DFT results

HSE06 on r2SCAN geometries run on InGaZnO₄ in a low-density amorphous state at 4.75 g/cm³, Zn atom (bonded to 4 O; 3.61 Å from the defect) at an O vacancy holding one H (charge -1; as H on metal; the missing O was bonded to 2 In and 1 Ga; nearest metals Ga at 1.7 Å, In at 1.9 Å, Ga at 3.3 Å, Zn at 3.6 Å and In at 3.7 Å) (remark: such values missed their lab check; a learned potential made the glass; it may ionize in a larger cell; metals trap two of the electrons, and in HSE06 such forms are almost never as stable as charge +1) finished: nuclear quadrupole coupling constant C_Q of ⁶⁷Zn = 29.8 MHz